Task: estimate the r²SCAN+rVV10 result for the potassium lead mercury bromide K₂PbHgBr₆ (No. 146).
Answer: formation energy from the elements -1.2 eV/atom

Task: estimate the r2SCAN result for the magnesium zirconium indium carbide MgZr₄InC₂ (No. 187).
Answer: formation energy from the elements -0.7 eV/atom

Q: What does r²SCAN+U give for Mg2CrF6 (P42/mnm)?
A: The formation energy from the elements is -3.4 eV/atom.

Task: estimate the r2SCAN result for Y₂Pd₂Sn intermetallic (No. 71).
Answer: formation energy from the elements -0.9 eV/atom

Task: estimate the r2SCAN result for the rhodium sulfide RhS₂ (No. 62).
Answer: formation energy from the elements -0.6 eV/atom

Q: What does r2SCAN give for the nickel sulfide Ni₃S₈ (No. 148)?
A: The formation energy from the elements is -0.3 eV/atom.

Q: What does r2SCAN give for the lithium thallium silver fluoride LiTl₂AgF₈ (No. 2)?
A: The formation energy from the elements is -2.0 eV/atom.

Q: What does r2SCAN give for Ce2H4S (R-3m)?
A: The formation energy from the elements is -1.1 eV/atom.